{"compound": "missing O atom with F added, near the boundary of amorphous HfO₂ on amorphous InGaZn₄O₇", "system": "0.6 Å deep in a-InGaZn₄O₇, measured from interface 1", "method": "r2SCAN", "remark": "one site in one model; a nearby site is lower; a lower state of another sort isn't counted; includes a wider rearrangement of the stack; a lower structure may be missing; not checked against measurements", "F dissociation energy to interstitial F 6.1 Å into a-InGaZn₄O₇, EF at the VBM of a-InGaZn₄O₇ [eV]": 1.84, "E_bind (> 0 if bound) relative to interstitial F 6.1 Å into amorphous InGaZn₄O₇, EF at mid-gap (a-InGaZn₄O₇) [eV]": 1.84, "Eb(F) referenced to F interstitial 6.1 Å inside a-InGaZn₄O₇, bound > 0, EF = EC of a-InGaZn₄O₇ [eV]": 1.84}